DFT results

When a polycrystalline CsCl-type RuAl interconnect line with no liner (trench twice as deep as wide, 295 K, diffuse walls, grains as long as the conductor is wide) is calculated with r2SCAN + a Boltzmann-Landauer line model (remark: not checked against measurements; some of the line model's inputs missed their lab checks; the comparison may favor copper; the grain boundaries' resistance may not be converged; a grain boundary is taken without spin, though a magnetic state lies lower; another form of a grain boundary would change it), the ratio of its resistance to that of a Cu line with a 1 nm liner (10 nm wide trench) is 2.04, the ratio of its resistance to that of a Cu line with a 1 nm liner (20 nm wide trench) is 2.68 and the ratio of its resistance to that of a Cu line with a 1 nm liner (50 nm wide trench) is 3.30.